Calculated properties

Calculations on tetragonal MgZr2In [P4/mmm] with r²SCAN+SOC (remark: doubtful: it includes the strain energy of another functional's geometry) yield an E_f of -0.25 eV atom⁻¹.

With OFR2, we obtain for tetragonal TaFeNi2 [P4/mmm] (remark: doubtful: it includes the strain energy of another functional's geometry) an E_f of -0.22 eV atom⁻¹.

With PET-MAD-S 1.6 (machine-learned potential), we obtain for rhombohedral MgZr2 [R-3m] an E_f of 0.04 eV atom⁻¹.

With DFT-PBEsol, we obtain for tetragonal ordered MnAl0.5Ga0.5 [P4/mmm] an E_f of -0.21 eV atom⁻¹.

With MACE-MPA-0 (machine-learned potential), we obtain for orthorhombic ordered ZrIn0.5Al0.25Ga0.25 [Cmmm] (2:2 superlattice) an E_f of -0.37 eV atom⁻¹.

With DFT-r2SCAN, we obtain for trigonal TiNbCo2Cu2 [P-3m1] an E_f of 0.08 eV atom⁻¹.

Calculations on monoclinic KTiO3 [C2/m] with LAK (remark: doubtful: it includes the strain energy of another functional's geometry) yield an E_f of -2.58 eV atom⁻¹.

Calculations on tetragonal ordered HfCuSn0.5Si0.5P [P-4m2] with DFT-HSE06 yield an E_f of -0.58 eV atom⁻¹.

Calculations on monoclinic ordered Ta0.5Nb0.5As0.5P0.5 [Pm] (2:2 superlattice) with DFT-r2SCAN yield an E_f of -0.88 eV atom⁻¹.

Calculations on NiPtGe4 [P21212] (2 + 2 superlattice) with DFT-HSE06 yield an E_f of -0.27 eV atom⁻¹.

Calculations on trigonal Mg2HgAs2 [P3m1] with DFT (LDA) (remark: doubtful: it includes the strain energy of another functional's geometry) yield an E_f of -0.37 eV atom⁻¹.

Calculations on monoclinic ordered Ti0.5Zr0.5S0.5Se1.5 [Pm] with LAK (remark: doubtful: it includes the strain energy of another functional's geometry) yield an E_f of -1.40 eV atom⁻¹.

With DFT-r2SCAN, we obtain for LaPtCu2 [R3m] an E_f of -0.55 eV atom⁻¹.

Calculations on α-CuInSe2 with DFT-HSE06 (remark: doubtful: it includes the strain energy of another functional's geometry) yield an E_f of -0.60 eV atom⁻¹. When it is measured, the formation enthalpy is -200 kJ/mol, or -0.52 eV/atom.

With rev-vdW-DF2, we obtain for trigonal CMo2 [P-3m1] (remark: doubtful: it includes the strain energy of another functional's geometry) an E_f of -0.12 eV atom⁻¹. Measurements on CMo2 (hexagonal, P63/mmc) find a formation enthalpy of -11 kcal/mol, or -0.159 eV/atom.

Calculations on a 2D sheet of NbS2H with PET-MAD-S 1.6 (machine-learned potential) (remark: doubtful: it includes the strain energy of another functional's geometry) yield an E_f of -0.92 eV atom⁻¹.